crystal & symmetry & system & method & remark & surface energy [J/m^2] & lab value \\
\hline
MnCuCdAl & P4mm & (110) surface, 4.0 Å film & DFT-LDA & doubtful: it includes the strain energy of another functional's geometry & 1.55 & - \\
cubic GaN & - & (1 1 0) face, 11.3 Å film & WC & doubtful: it includes the strain energy of another functional's geometry & 2.01 & - \\
TaNO & C2/m & (110) surface, 11.1 Å film & DFT-LDA & doubtful: it includes the strain energy of another functional's geometry & 1.19 & - \\
orthorhombic MnP & Pnma & (0 0 1) face, 8.8 Å film & DFT-LDA & doubtful: it includes the strain energy of another functional's geometry & 2.49 & - \\
CaC2-II & C2/c & (010) surface, 6.1 Å film & PET-OMat-S (machine-learned potential) & - & 0.89 & - \\
B27 TiSi & - & (1 0 0) face, 12.9 Å film & GGA-PBE & doubtful: it includes the strain energy of another functional's geometry & 2.38 & - \\
InGaNAs & P3m1 & (11-20) face, 7.6 Å film & DFT-LDA & doubtful: it includes the strain energy of another functional's geometry & 0.63 & - \\
MoNi3 intermetallic & Pmmn & (1 0 0) face, 8.4 Å film & r2SCAN meta-GGA & doubtful: it includes the strain energy of another functional's geometry & 2.48 & - \\
rock-salt SnSe & Fm-3m & (0 0 1) face, 15.0 Å film & WC & doubtful: it includes the strain energy of another functional's geometry & 0.26 & - \\
niobium palladium silicide (NbPdSi) & Pnma & (0 0 1) face, 3.7 Å film & PET-OMAD-S (machine-learned potential) & - & 2.25 & - \\
α-cristobalite GeO2 & P4_12_12 & (1 0 0) face, 10.0 Å film & GGA-PBEsol & - & 0.48 & - \\
Hg3SeTe2 & P3m1 & (11-20) face, 9.1 Å film & GGA-PBEsol & - & 0.15 & - \\
antifluorite Li2S & Fm-3m & (1 1 0) face, 8.1 Å film & WC & doubtful: it includes the strain energy of another functional's geometry & 0.62 & - \\
monoclinic HfO2 & - & (0 0 1) face, 7.8 Å film & GGA-PBEsol & - & 1.61 & - \\
Cu4Al3 & C2/m & (100) surface, 4.2 Å film & EAM (force field) & - & 1.45 & - \\
alpha-MoSi2 & I4/mmm & (001) surface, 15.7 Å film & GGA-PBE & doubtful: it includes the strain energy of another functional's geometry & 2.34 & - \\
wurtzite CdSe & - & (11-20) face, 10.8 Å film & PBE+D4 & - & 0.41 & - \\
SrCaSbI & P4/mmm & (1 1 0) face, 9.9 Å film & r2SCAN+D3(BJ) & - & 0.37 & - \\
BNbO4 & I4_1/amd & (1 1 0) face, 8.9 Å film & GGA-PBE & - & 1.19 & - \\
zinc-blende GaAs & F-43m & (1 1 0) face, 10.1 Å film & WC & doubtful: it includes the strain energy of another functional's geometry & 0.69 & surface energy 0.86 J/m² (zinc-blende, (110) face) \\
tantalum vanadium carbide (TaVC) & P3m1 & (11-20) face, 7.5 Å film & r2SCAN meta-GGA & doubtful: it includes the strain energy of another functional's geometry & 3.55 & - \\
β-Si3N4 & P63/m & (0001) surface, 5.9 Å film & GGA-PBE & - & 2.58 & Si3N4 (phase not stated): mean surface energy 1.8 J/m² (clean powder) \\
ordered Cd0.5Hg0.5Se & P3m1 & (11-20) face, 6.5 Å film & revPBE & doubtful: it includes the strain energy of another functional's geometry & 0.14 & - \\
CrB-type NiB & - & (0 0 1) face, 10.4 Å film & GGA-PBE & doubtful: it includes the strain energy of another functional's geometry & 2.45 & - \\